{"compound": "O₃ adsorbed on Ru(0001) already carrying 2.9 PF₃ adsorbates per square nanometre", "system": "1.02 nm² cell", "method": "rev-vdW-DF2", "remark": "an adsorbed state may be short-lived; only a state on top of the layer, and a chemisorbed one may have been missed; it may split as it lands", "d_O–O of the adsorbed species [Å]": 1.28}
{"compound": "OOH adsorbed on the (110) face of molybdenum with an existing adlayer of 2.3 EtCp/nm²", "system": "1.75 nm² cell", "method": "rev-vdW-DF2", "remark": "includes a transfer of charge that depends on the cell, and is probably overstated; an adsorbed state may be short-lived; only a state on top of the layer, and a chemisorbed one may have been missed", "d_O–O of the adsorbed species [Å]": 1.43, "oxygen–hydrogen bond length in the adsorbate [Å]": 0.98}